HSE06 on r²SCAN geometries gives an O atom (bonded to 1 In, 1 Ga and 2 Zn at 1.91 to 2.19 Å) in a-InGaZnO4 (cooling rate 270 K/ps) (melt-quench model no. 2, without defects) (remark: such values missed their lab check; a learned potential made the glass) a quadrupole coupling C_Q of ¹⁷O of -2.51 MHz.